Calculations on InAl7N5AsP2 (Pm) (-1% uniaxial strain along [010]) with r2SCAN yield a theoretical bandgap energy of 0.0 eV.